Computed values

[r²SCAN+rVV10] La3ZnO (#74), neutral C interstitial (C(i)), supercell size: 30 atoms (remark: doubtful: the cell, or its vacuum, may be too small for this result): density of states N(E) averaged over approximately EF ± 0.4 eV = 0.656 states/eV per atom
[LDA] ZnCr2Te4 (#227): density of states N(E) averaged over approximately EF ± 0.4 eV = 0.303 states/eV per atom, DOS spin polarization near EF = 54.90 %, maximum spin magnetic moment on a single atom = 3.005 μB
[HSE06] Ba10Bi4O3 (I4/mmm), Pb substituting for Bi (9-fold site), 1 in 8: substitution energy E_sub = 0.55 eV
[r²SCAN] Yb3Si5 (P31m), Ge substituting for Si (3-fold site), 1 in 15 (remark: doubtful): substitution energy E_sub = 0.10 eV
[SCAN+rVV10] PdNi2P(001) slab (#63), thickness t = 9.7 Å: work function φ = 4.34 eV
[HSE06+D3] In2Ga6Se7S (#8): average interlayer distance d = 8.302 Å
[TM] Au4In3Sn3 (#156), Ag incorporated on the Au sublattice (Ag(Au)) (site 1 of 4), 1-in-12 replacement (remark: doubtful: it includes the strain energy of another functional's geometry): substitution energy E_sub = 0.53 eV
[r²SCAN] ZrAl8B18 (#15), middle dopant pair: minimum distance between the two zirconium atoms = 4.549 Å
[HSEsol] W3Cr2(101) slab (#123), thickness t = 11.9 Å: calculated band gap = 0.00 eV
[r²SCAN+D3(BJ)-ATM+SOC] TiTa2VC3 (#160), neutral vanadium-on-Ta antisite defect (site 2 of 2), 28-atom supercell, elemental reference states (remark: doubtful: it includes the strain energy of another functional's geometry): defect formation energy = 0.48 eV
[r²SCAN] HfZr6In (#123), neutral interstitial Hf (Hf(i)), supercell size: 32 atoms: density of states N(E) averaged over approximately EF ± 0.4 eV = 1.055 states/eV per atom
[r²SCAN] NiWO4 (P2/c), Li substituting for Ni, 1 in 4 (remark: not the ground state; doubtful: two programs disagree under PBEsol): net spin magnetization integrated over the cell = 5 μB